Task: estimate the r2SCAN+rVV10 result for BiCu(CO3)2 in Pbcn.
Answer: ΔH_f -1.27 eV per atom

Q: What does r2SCAN+rVV10 give for WSe3 in P2?
A: The calculated density is 6.62 g/cm³, the decomposition energy (negative if stable) is 49 meV atom⁻¹ and the atomisation energy per atom is 4.54 eV per atom.

Task: estimate the r2SCAN+rVV10 result for Al(H2PO4)3 in R3c.
Answer: ΔH_f -2.00 eV per atom

Task: estimate the r2SCAN+rVV10 result for the (111) surface of BiSbCl8 in P21/c (remark: may be polar).
Answer: specific surface energy 0.18 J/m²

Task: estimate the DFT (r2SCAN) result for CaPdSn in Pnma.
Answer: ΔH_f -0.84 eV per atom

Task: estimate the DFT (PBEsol) result for RbRh2F6 in Fd-3m.
Answer: largest atomic magnetic moment 0.35 Bohr magnetons, saturation magnetisation μ_0M_s 0.08 T, magnitude of the spin polarisation of the Fermi-level density of states 99 % and E(lowest non-FM order) − E(FM) 12 meV per magnetic atom

Q: What does DFT (r2SCAN) give for Nb2WCoB3 in Cmcm (remark: the magnetic order is undecided)?
A: The magnetic moment per atom is 0.00 μB per atom.

Q: What does DFT (r2SCAN) give for Mn2FeSn in P4/mmm?
A: The compression modulus is 92 GPa.